{"formula": "clean W(110)", "case": "surface W atom (bonded to 10 W, and to N of the adsorbate; level with the adsorbate-free surface's top heavy atom; one of 2 alike) beside reacted NH2 (split into NH (on W) and H (on W)), θ = 0.88 nm⁻²", "xc": "r²SCAN on r²SCAN+rVV10 geometries", "remark": "other products may be lower", "Bader charge of W (ground state) [e]": 0.32, "Bader charge of W (with the core hole, counting its charge) [e]": -0.25, "range of the initial-state W 4f7/2 shifts over the like atoms (highest less lowest) [eV]": 0.17}
{"formula": "SiO2(101) (α-cristobalite, single SiOH: 4.9 nm⁻²)", "case": "W atom (in Cl3HOW; bonded to O and 3 Cl, and to 2 O of the surface) of the adsorbed product of the step O-WCl4* + H2O → O-WCl3(OH)* + HCl (earlier: WCl5 binds at O-H and loses Cl as HCl), θ = 0.61 nm⁻²", "xc": "r²SCAN on r²SCAN+rVV10 geometries", "remark": "the product may have lower forms", "Bader charge of W (ground state) [e]": 2.54, "Bader charge of W (with the core hole, counting its charge) [e]": 2.35, "local spin moment of W (ground state) [μB]": 0.81, "local spin moment of W (with the core hole) [μB]": 0.69, "adsorbate's gain of Bader electrons with the core hole (which overstates the charge transfer)": 0.36}
{"formula": "2H-WS2", "sg": "P63/mmc", "case": "N-vacancy pair (N_S–V_S), 2H polytype, at the measured lattice, charge -1, atom: W with 1 N at 1.99 Å and 4 S at 2.39 to 2.41 Å, 2.0 Å from the defect", "xc": "r²SCAN", "Bader charge of W (ground state) [e]": 1.37, "change in the Bader charge of W (from the perfect crystal) [e]": -0.01}
{"formula": "hexagonal AlTi2N", "sg": "P63/mmc", "case": "vacancy-assisted W migration, substitutional on the Al site, paired with V_Al", "xc": "r²SCAN", "Bader charge of W (at the transition state) [e]": -2.17, "magnetic moment of W (at the transition state) [μB]": 0.0, "relaxation volume (at the transition state) [Å³]": -0.8, "shortest W-Al distance (at the transition state) [Å]": 2.57, "shortest W-Ti distance (at the transition state) [Å]": 2.57}
{"formula": "one W atom on free-standing graphene with a four-atom hole (one C and its three neighbours) whose 6 rim atoms each carry one H", "case": "where it lands", "xc": "r²SCAN+rVV10", "Bader charge of W [e]": 0.85, "Hirshfeld moment of W [μB]": 2.80, "net spin moment [μB]": 4, "shortest W-C distance [Å]": 2.09}
{"formula": "TiN", "sg": "Fm-3m", "case": "W migration by the interstitial mechanism", "xc": "r²SCAN", "Bader charge of W (at the transition state) [e]": 1.05, "magnetic moment of W (at the transition state) [μB]": 0.0, "relaxation volume (at the transition state) [Å³]": 28.1, "shortest W-N distance (at the transition state) [Å]": 1.83, "shortest W-Ti distance (at the transition state) [Å]": 2.23}
{"formula": "orthorhombic Hf0.5Zr0.5O2 between W(001) electrodes", "case": "W atom (bonded to 1 O at 2.00 Å and 9 W at 2.65 to 3.32 Å; in the electrode's outer plane that the polarization points away from) in a stack", "xc": "r²SCAN", "remark": "one small model of the interface", "Bader charge of W (ground state) [e]": 0.36}
{"formula": "hexagonal Os", "sg": "P63/mmc", "case": "vacancy-assisted W migration, substitutional on the Os site, paired with V_Os", "xc": "r²SCAN", "Bader charge of W (at the transition state) [e]": 1.04, "magnetic moment of W (at the transition state) [μB]": 0.0, "relaxation volume (at the transition state) [Å³]": 0.9, "shortest W-Os distance (at the transition state) [Å]": 2.67}